Computed values

| Compound | Case | Method | Remark | Initial-state contribution to the O 1s binding energy shift from the average over O atoms in the defect-free film [eV] | Initial-state ΔBE(O 1s) vs. the same atom without the defect [eV] |
|---|---|---|---|---|---|
| amorphous InGaZnO₄ generated with a cooling rate of 270 K/ps | O atom (bonded to 3 In and 1 Ga; 3.34 Å from the defect) at interstitial H (charge +1; as a hydroxyl; nearest metals Ga at 2.5 Å, Ga at 2.6 Å, Ga at 2.7 Å, In at 2.8 Å and Zn at 2.8 Å) | r²SCAN | not checked against measurements; a learned potential made the glass; without the cell's charged background, about 0.2 eV higher per unit of positive charge; with the core hole its sign may differ | 0.36 | 0.12 |